DFT results

formula, space group, functional, result, lab value
NbPtGe, "Pnma, orthorhombic", DFT-r2SCAN, calculated density 12.45 g/cm³; E_compound − E_competing phases -14 meV atom⁻¹; cohesive energy 5.91 eV atom⁻¹; DOS at EF 0.53 per eV per atom, -
Ti3Rh9Pt6H2, "C2, monoclinic", DFT-r2SCAN, calculated density 13.99 g/cm³; E_compound − E_competing phases 18 meV atom⁻¹; cohesive energy 5.57 eV atom⁻¹; DOS at EF 0.72 per eV per atom, -
SrPdZn, "P63/mmc, hexagonal", DFT-r2SCAN, calculated density 6.02 g/cm³; cohesive energy 3.03 eV atom⁻¹; DOS at EF 0.357 per eV per atom, -
ZrTiSb, "I4/mmm, tetragonal", DFT-r2SCAN, calculated density 7.01 g/cm³, -
cubic potassium hexahydridosilicate, -, DFT-r2SCAN, calculated density 1.60 g/cm³; E_compound − E_competing phases -84 meV atom⁻¹; cohesive energy 2.52 eV atom⁻¹, -
C14 SrMg2, -, DFT-r2SCAN, calculated density 2.40 g/cm³; E_compound − E_competing phases -42 meV atom⁻¹; cohesive energy 1.85 eV atom⁻¹; DOS at EF 0.67 per eV per atom, -
BaTm2NiO5, "P4/mbm, tetragonal", DFT-r2SCAN, calculated density 8.98 g/cm³, -
UPt3, "R-3m, rhombohedral", DFT-r2SCAN, calculated density 19.13 g/cm³; E_compound − E_competing phases -72 meV atom⁻¹; cohesive energy 6.51 eV atom⁻¹; DOS at EF 0.95 per eV per atom, "UPt3 (hexagonal, P63/mmc): density 19.4 g/cm³ (from lattice parameters)"
LaBi(PO4)2, I-4m2, DFT-r2SCAN, calculated density 5.53 g/cm³; E_compound − E_competing phases 40 meV atom⁻¹; cohesive energy 5.63 eV atom⁻¹, -
alpha-gallium oxide, -, DFT-r2SCAN, calculated density 6.46 g/cm³; E_compound − E_competing phases 18 meV atom⁻¹; cohesive energy 4.91 eV atom⁻¹, "density 6.4666 g/cm³ (α, corundum); Ga2O3 (β, monoclinic, C2/m): cohesive energy 4.9031 eV per atom (0 K)"
ordered Ga1.5Al0.5O3, "R3, rhombohedral", DFT-r2SCAN, calculated density 5.90 g/cm³; E_compound − E_competing phases 18 meV atom⁻¹; cohesive energy 5.29 eV atom⁻¹, -
SmPdP, "P63/mmc, hexagonal", DFT-r2SCAN, calculated density 8.12 g/cm³; E_compound − E_competing phases -42 meV atom⁻¹; DOS at EF 0.30 per eV per atom, -
Cs2Sn2O3, "I213, cubic", DFT-r2SCAN, calculated density 5.00 g/cm³; E_compound − E_competing phases 10 meV atom⁻¹; cohesive energy 3.91 eV atom⁻¹, "Cs2Sn2O3 (orthorhombic, Pnma): density 4.84 g/cm³"
Ba2PdH, "R-3m, rhombohedral", DFT-PBEsol, calculated density 5.58 g/cm³; DOS at EF 0.59 per eV per atom, -
Fe2TiSb, Fm-3m, DFT-r2SCAN, calculated density 8.38 g/cm³; cohesive energy 4.29 eV atom⁻¹; DOS at EF 0.285 per eV per atom, -
TlPd2S3, R-3m, r²SCAN+rVV10, calculated density 6.68 g/cm³; E_compound − E_competing phases 6 meV atom⁻¹; cohesive energy 3.86 eV atom⁻¹, -
Th2Ru2Pb, "P4/mbm, tetragonal", DFT-r2SCAN, calculated density 12.72 g/cm³; E_compound − E_competing phases 96 meV atom⁻¹; cohesive energy 5.89 eV atom⁻¹; DOS at EF 0.68 per eV per atom, -
Ca3NPo, "Pm-3m, cubic", r²SCAN+rVV10, calculated density 4.85 g/cm³; E_compound − E_competing phases 84 meV atom⁻¹; cohesive energy 3.92 eV atom⁻¹; DOS at EF 0.35 per eV per atom, -
LaRhP, I41md, r²SCAN+rVV10, calculated density 7.42 g/cm³; E_compound − E_competing phases -86 meV atom⁻¹; cohesive energy 5.93 eV atom⁻¹; DOS at EF 0.49 per eV per atom, -
Sr2Ir3Ga, R-3m, DFT-r2SCAN, calculated density 11.89 g/cm³; cohesive energy 5.04 eV atom⁻¹; DOS at EF 0.59 per eV per atom, -
Mg2HfNb6O11, P-3m1, DFT-r2SCAN, calculated density 6.58 g/cm³; E_compound − E_competing phases 55 meV atom⁻¹; cohesive energy 6.66 eV atom⁻¹; DOS at EF 0.01 per eV per atom, -
Ba5Ag4Ge4, Immm, DFT-PBE, calculated density 5.84 g/cm³; E_compound − E_competing phases 19 meV atom⁻¹; cohesive energy 3.11 eV atom⁻¹; DOS at EF 0.42 per eV per atom, -
NpPd5Al2, "I4/mmm, tetragonal", DFT-r2SCAN, calculated density 10.58 g/cm³; E_compound − E_competing phases -35 meV atom⁻¹; cohesive energy 4.86 eV atom⁻¹; DOS at EF 0.29 per eV per atom, -
Pb3TiO6, "I4mm, tetragonal", rev-vdW-DF2, calculated density 8.33 g/cm³; E_compound − E_competing phases 48 meV atom⁻¹, -
Pd2In3Sn, "C2221, orthorhombic", DFT-r2SCAN, calculated density 8.77 g/cm³; E_compound − E_competing phases 18 meV atom⁻¹; cohesive energy 3.54 eV atom⁻¹; DOS at EF 0.37 per eV per atom, -
PdAu5Cd, "Cm, monoclinic", DFT-r2SCAN, calculated density 16.44 g/cm³; E_compound − E_competing phases 25 meV atom⁻¹; cohesive energy 3.33 eV atom⁻¹; DOS at EF 0.30 per eV per atom, -
scheelite-type calcium selenate, -, DFT-r2SCAN, calculated density 4.09 g/cm³; E_compound − E_competing phases -111 meV atom⁻¹; cohesive energy 4.48 eV atom⁻¹, density 3.93 g/cm³ (tetragonal)
InHfS2, R-3m, DFT-r2SCAN, calculated density 6.04 g/cm³; E_compound − E_competing phases 49 meV atom⁻¹; cohesive energy 4.97 eV atom⁻¹; DOS at EF 0.40 per eV per atom, -
NaNbTe2, "P63/mmc, hexagonal", r²SCAN+rVV10, calculated density 6.15 g/cm³; E_compound − E_competing phases -1 meV atom⁻¹; cohesive energy 3.99 eV atom⁻¹, -
Ba2AlNbO6 (barium aluminum niobate), "Fm-3m, cubic", DFT-r2SCAN, calculated density 6.42 g/cm³; E_compound − E_competing phases 10 meV atom⁻¹; cohesive energy 6.34 eV atom⁻¹, -
AsF5 (arsenic pentafluoride), "P63/mmc, hexagonal", optB86b-vdW, calculated density 3.16 g/cm³, -
2H-tantalum disulfide, -, r²SCAN+rVV10, calculated density 6.96 g/cm³; cohesive energy 6.05 eV atom⁻¹, density 6.86 g/cm³ (hexagonal); TaS2 (phase not stated): cohesive energy 5.87 eV per atom